Calculated properties

We ran r²SCAN on MoSi2-type Au2Al (uniaxial [110] strain of +1.6%, laterally clamped) (remark: without LO-TO splitting) and found that its highest phonon wavenumber at q = 0 (without LO–TO splitting) is 193 cm-1. When Ca2SnTe3 in Immm is calculated with GGA-PBEsol (remark: without LO-TO splitting), the highest phonon wavenumber at q = 0 (without LO–TO splitting) is 179 cm-1. We ran r²SCAN on Rb4HClBr2 in P2/m, monoclinic (-1% [001] uniaxial strain) (remark: without LO-TO splitting) and found that its highest phonon wavenumber at q = 0 (without LO–TO splitting) is 463 cm-1. When TiSiO4 in Pnc2, orthorhombic is calculated with r2SCAN+D3(BJ)-ATM (remark: without LO-TO splitting), the highest phonon wavenumber at q = 0 (without LO–TO splitting) is 881 cm-1. We ran GGA-PBEsol on Zn3CdSe4 in Amm2, orthorhombic (remark: without LO-TO splitting) and found that its highest phonon wavenumber at q = 0 (without LO–TO splitting) is 227 cm-1. When RuCuAl in Fmmm, orthorhombic is calculated with GGA-PBEsol (remark: without LO-TO splitting), the highest phonon wavenumber at q = 0 (without LO–TO splitting) is 387 cm-1. We ran r²SCAN on BeAg2SnTe4 in I-42m (remark: without LO-TO splitting) and found that its highest phonon wavenumber at q = 0 (without LO–TO splitting) is 441 cm-1. When Mg4Rh3Ni in R-3m, rhombohedral is calculated with GGA-PBEsol (remark: without LO-TO splitting), the highest phonon wavenumber at q = 0 (without LO–TO splitting) is 328 cm-1. When AuCuHgSnS4 in I-4 is calculated with PET-OMAD-S (machine-learned potential) (remark: without LO-TO splitting), the highest phonon wavenumber at q = 0 (without LO–TO splitting) is 314 cm-1. We ran MACE-MPA-0 (machine-learned potential) on CuInGeO4 in I-4, tetragonal (remark: without LO-TO splitting) and found that its highest phonon wavenumber at q = 0 (without LO–TO splitting) is 681 cm-1. We ran CAM-B3LYP on BaSr2CoSi2O8 in P-3m1, trigonal (remark: doubtful: the result may have an error that comes from the set-up or the analysis; without LO-TO splitting) and found that its highest phonon wavenumber at q = 0 (without LO–TO splitting) is 1025 cm-1. When Cd3Zn4Se7 in R3m, rhombohedral is calculated with HSE (remark: without LO-TO splitting), the highest phonon wavenumber at q = 0 (without LO–TO splitting) is 240 cm-1.